Calculated properties

## Ba4HgIn [P4/mmm]
r2SCAN meta-GGA results
nearest neighbours (Ba–Hg): 3.58 Å
nearest neighbours (Ba–In): 3.63 Å

## Y3Au4Ga7 [C2/m]
r2SCAN meta-GGA results
nearest neighbours (Au–Ga): 2.53 Å
nearest neighbours (Y–Ga): 3.06 Å
nearest neighbours (Y–Au): 3.16 Å

## orthorhombic Np₂BaF₁₁ [Ibam]
r2SCAN meta-GGA results
nearest neighbours (Np–F): 2.11 Å
nearest neighbours (Ba–F): 2.67 Å

## LaPt2CuAl [I-4m2]
r2SCAN meta-GGA results
nearest neighbours (Pt–Al): 2.54 Å
nearest neighbours (Pt–Cu): 2.54 Å
nearest neighbours (La–Pt): 3.17 Å

## cubic AlCuIrZr [F4̄3m]
r2SCAN meta-GGA results
nearest neighbours (Ir–Al): 2.72 Å
nearest neighbours (Zr–Cu): 2.72 Å
nearest neighbours (Zr–Ir): 2.72 Å

## cubic AlHoF₆ [Fm3̄m]
r2SCAN meta-GGA results
nearest neighbours (Al–F): 1.80 Å
nearest neighbours (Ho–F): 2.15 Å

## monoclinic NpAgK₂Cl₈ [P2/m]
r²SCAN+U results
nearest neighbours (Ag–Cl): 2.37 Å
nearest neighbours (Np–Cl): 2.59 Å
nearest neighbours (K–Cl): 3.06 Å

## monoclinic Au₂AgPtSr₈ [P2/m]
r2SCAN meta-GGA results
nearest neighbours (Sr–Pt): 3.01 Å
nearest neighbours (Sr–Au): 3.11 Å
nearest neighbours (Sr–Ag): 3.19 Å

## monoclinic Rh₂PaCa₂ [C2/c]
r2SCAN meta-GGA results
nearest neighbours (Pa–Rh): 2.47 Å
nearest neighbours (Ca–Rh): 3.07 Å

## orthorhombic Zn₃Sc₂Ge [Fmmm]
r2SCAN meta-GGA results
nearest neighbours (Zn–Zn): 2.43 Å
nearest neighbours (Zn–Ge): 2.47 Å
nearest neighbours (Sc–Zn): 2.92 Å
nearest neighbours (Sc–Ge): 2.95 Å

## orthorhombic Rh₄HfScSi₂ [Amm2]
r2SCAN meta-GGA results
nearest neighbours (Rh–Si): 2.42 Å
nearest neighbours (Hf–Rh): 2.79 Å
nearest neighbours (Sc–Rh): 2.79 Å

## tetragonal Al₄Zn₃CuCa₂ [P4̄m2]
r2SCAN meta-GGA results
nearest neighbours (Cu–Al): 2.49 Å
nearest neighbours (Zn–Al): 2.49 Å
nearest neighbours (Ca–Zn): 3.20 Å

## Hf2ZrNi4Bi4 [I-42m]
r2SCAN meta-GGA results
nearest neighbours (Zr–Ni): 2.60 Å
nearest neighbours (Ni–Bi): 2.62 Å
nearest neighbours (Hf–Ni): 2.63 Å

## rhombohedral Y₆TeO₁₂ [R3̄]
r2SCAN meta-GGA results
nearest neighbours (Te–O): 1.95 Å
nearest neighbours (Y–O): 2.19 Å

## monoclinic C₁₆H₁₇NO₄ [P2₁]
r²SCAN+rVV10 results
nearest neighbours (H–N): 1.03 Å
nearest neighbours (H–O): 1.04 Å
nearest neighbours (C–H): 1.08 Å
nearest neighbours (C–O): 1.23 Å
nearest neighbours (C–C): 1.39 Å

## ScMg3Ni4 [P4/mmm]
r2SCAN meta-GGA results
nearest neighbours (Mg–Ni): 2.63 Å
nearest neighbours (Sc–Ni): 2.66 Å

## triclinic C₂₀H₃₉N₅O₇ [P1]
r²SCAN+rVV10 results
nearest neighbours (H–O): 0.98 Å
nearest neighbours (H–N): 1.04 Å
nearest neighbours (C–H): 1.08 Å
nearest neighbours (C–O): 1.23 Å
nearest neighbours (C–N): 1.35 Å

## monoclinic CsBaSiO₄H [P2₁]
r2SCAN meta-GGA results
nearest neighbours (H–O): 1.01 Å
nearest neighbours (Si–O): 1.62 Å
nearest neighbours (Ba–O): 2.52 Å
nearest neighbours (Cs–O): 3.05 Å

## orthorhombic Ir₃Co₃Cr₂ [Amm2]
r2SCAN meta-GGA results
nearest neighbours (Co–Co): 2.52 Å
nearest neighbours (Cr–Ir): 2.57 Å
nearest neighbours (Cr–Co): 2.60 Å

## tetragonal SnIrRhTi [I4̄m2]
r2SCAN meta-GGA results
nearest neighbours (Rh–Sn): 2.76 Å
nearest neighbours (Ti–Ir): 2.76 Å
nearest neighbours (Ti–Rh): 2.76 Å

## tetragonal Rh₅MgScP₂ [P4/mmm]
r2SCAN meta-GGA results
nearest neighbours (P–P): 2.23 Å
nearest neighbours (Rh–P): 2.26 Å
nearest neighbours (Mg–Rh): 2.78 Å
nearest neighbours (Rh–Rh): 2.78 Å
nearest neighbours (Sc–Rh): 2.95 Å

## hexagonal Ga₂Pt₃Y [P6₃/mmc]
r2SCAN meta-GGA results
nearest neighbours (Pt–Ga): 2.56 Å
nearest neighbours (Y–Pt): 2.98 Å

## monoclinic ordered Cs₁.₅Li₀.₅ThSe₃ [C2/m]
r²SCAN+rVV10 results
nearest neighbours (Th–Se): 2.92 Å
nearest neighbours (Li–Se): 2.98 Å
nearest neighbours (Cs–Se): 3.56 Å

## trigonal MnCu₂Cs₃Cl₉ [P3̄m1]
r²SCAN+U+rVV10 results
nearest neighbours (Cu–Cl): 2.44 Å
nearest neighbours (Mn–Cl): 2.48 Å
nearest neighbours (Cs–Cl): 3.48 Å